DFT results

KLiO (potassium lithium oxide) (I4/mmm) was studied in DFT (PBEsol), where its bulk modulus K equals 30 GPa.